DFT results

Within HSE12s, Au2CdSiTe4 [I-42m] is found to have a calculated VBM–CBM gap of 0.46 eV.

Within RPA@r2SCAN, CuAl [P-6m2] is found to have an E − E(Cmcm) of 156.0 meV per atom.